Simulation summary

amorphous InGaZnO4 of low density (5.53 g/cm³), Zn atom (bonded to 4 O; 3.31 Å from the defect) at an O vacancy holding one H (charge +1; as H on metal; the missing O was bonded to 3 In and 1 Zn; nearest metals In at 1.8 Å, In at 2.5 Å, In at 2.8 Å, In at 2.9 Å and Zn at 3.0 Å)
functional: LAK on r²SCAN geometries
remark: such values missed their lab check; a learned potential made the glass
quadrupole coupling C_Q of ⁶⁷Zn: -25.6 MHz

Si(001) with an overlayer of SiO2 (model 2), O atom (bonded to 2 Si at 1.61 to 1.62 Å with an angle of 133°; 2.2 Å from the defect's centre; 5.2 Å into the amorphous SiO2 from the interface) at an O vacancy (charge 0; 3.9 Å into the amorphous SiO2 from the interface) in a stack
functional: PBEsol ΔSCF on HSE06 geometries
remark: atoms' shifts narrowly missed their lab check; one small model of the interface
core-level O 1s binding-energy shift (relative to the mean line inside the amorphous SiO2 without the defect): -0.24 eV
initial-state part of the O 1s shift (relative to the mean line inside the amorphous SiO2 without the defect): -0.18 eV
final-state (screening) part of the O 1s shift (relative to the mean line inside the amorphous SiO2 without the defect): -0.06 eV

clean (010) face of orthorhombic NiSi (Pnma, shortest axis b), C atom (bonded to 3 H and O) of intact adsorbed SiMe3(OMe), coverage 0.89 per nm²
functional: RPBE ΔSCF on r²SCAN+rVV10 geometries
remark: its lab check passed, but had no case like this; the thin slab distorts; the surface is metastable, as it has a lower form
core-level C 1s binding energy (from the Fermi level, calibrated to one measured line): 286.77 eV

transition state for gas-phase ligand exchange between SiCl4 and BH3 to give SiHCl3 and BH2Cl, singlet path
functional: ωB97X-D3(BJ)
Si-Cl distance (breaking bond): 2.27 Å
Si-Cl Mayer bond order (breaking bond): 0.69
B-H distance (breaking bond): 1.27 Å
B-H Mayer bond order (breaking bond): 0.54
Si-H distance (forming bond): 1.71 Å
Si-H Mayer bond order (forming bond): 0.42

amorphous Al2O3 film surface with an areal OH density of 7.2/nm², reaction W(CO)6 → W(CO)5* + CO at a full inhibitor layer of aniline (bound by aniline + OH* → C6H6N* + H2O; 4.5 per nm²), 1.11 nm² cell, gas at 10 Pa
functional: transition-state theory on ωB97M-V//r²SCAN+rVV10
remark: not checked against measurements; from a constrained structure, not a true saddle; one patch of a glass that a learned potential made; the final products' energy is unknown; the slab has a lower form; with estimated vibrations
log10 of the net rate per site in s⁻¹, ignoring competing reactions (150 °C): -81.8
log10 of the net rate per site in s⁻¹, ignoring competing reactions (250 °C): -66.2
log10 of the net rate per site in s⁻¹, ignoring competing reactions (350 °C): -55.7

aqueous cleavage of the Si-O bond of Si(OH)3-OGe(OH)3 (a cluster model of SiGe's oxide) by water (helped by H3PO4), 3 further explicit waters, etchant at 1 mol/L, associative path
functional: LC-ωPBE-D3(BJ)/SMD//B3LYP-D4
remark: this method missed its lab check
Gibbs energy of the fourth transition state relative to the separated reactants (Si-O breaks, 25 °C): 76.3 kJ/mol
Gibbs energy of the product complex relative to the separated reactants (25 °C): 19.0 kJ/mol

a-SiCN:H (39 at.% H, Si36N22C28H54), reaction Si-H + HBr → Si-Br + H2 of one molecule with one Si-H bond, at one 1.49 Å bond picked as typical, with the attacked Si bonded to 2 H and 2 C, and the leaving H to 1 Si
functional: r²SCAN+rVV10
remark: this method missed its lab check on reaction energies; the glass is a bond-switching model
free energy of reaction (each gas at 1 bar, with the by-product removed to the gas, 25 °C): -0.78 eV
free energy of reaction (each gas at 1 bar, with the by-product removed to the gas, 400 °C): -0.69 eV
free energy of reaction (each gas at 1 bar, with the by-product removed to the gas, 900 °C): -0.58 eV

tetragonal (P42/nmc) ZrO2:Fe with Fe at a cation-site fraction of 12.5% and compensating V_O at an O-site fraction of 3.12%, stress-free, one quasi-random Zr28Fe4O62 cell
functional: r²SCAN+rVV10
remark: the tetragonal cell is distorted, and is tetragonal only on average
effective coordination number of Fe: 4.4
mean bond length of Fe: 1.947 Å
effective coordination number of Zr: 6.7
mean bond length of Zr: 2.146 Å
effective coordination number of O: 3.3
mean bond length of O: 2.121 Å